First-principles data

## tetragonal Pd3Y2Ba in P4/mmm
DFT (r2SCAN) results
calculated bandgap: 0.0 eV

## trigonal Al2Pd2Ir3Zr2RbAs2 in P-3m1
DFT (r2SCAN) results
ΔEf: -0.9 eV atom⁻¹

## Fe2CoSn3 in Cmmm
DFT (r2SCAN) results
total magnetic moment per atom: 1.1 μ_B/atom

## monoclinic Tl2Si2O7(110) surface in C2/m
DFT (r2SCAN) results
ionization potential: 7.4 eV

## NdCo3Si2 in P6/mmm, (20-21) surface, no spin
DFT (r2SCAN) results
surface energy σ: 1.9 J m⁻²

## tetragonal Co2MnV2Si in I4_1/amd
DFT (r2SCAN) results
calculated bandgap: 0.0 eV

## monoclinic TaMg2YO6(010) surface in Pc, against: SiC
DFT (r2SCAN) results
semilocal ionization energy: 7.44 eV
electron affinity (semilocal DFT): 2.58 eV

## tetragonal Hg2FeTi2 in I4/mmm
DFT (r2SCAN) results
area-weighted mean surface energy from the Wulff construction: 1.04 J m⁻²
proportion of the equilibrium particle surface occupied by the dominant facet type: 38 %
ECS flatness: 1.53
particle elongation (Gibbs–Wulff construction): 1
Wadell sphericity of the Wulff polyhedron: 0.89
nanoparticle formation energy (size 5 nm): 0.071 eV atom⁻¹